DFT results

| Compound | Space group | System | Theory | Remark | ²⁹Si Fermi contact term [MHz] | Axial component b of the ²⁹Si hyperfine tensor (A∥ = a + 2b) [MHz] |
|---|---|---|---|---|---|---|
| 3C-silicon carbide | F-43m, no. 216 | N_C–V_Si complex, 3C polytype, charge -1, spin 1, about C3v symmetry, nucleus: Si with 4 C at 1.88 to 1.89 Å, 4.66 Å from the atom with the most spin, mean of 6 alike | r2SCAN on HSE06 geometries | the isotropic part lacks core polarization | -1.96 | -0.45 |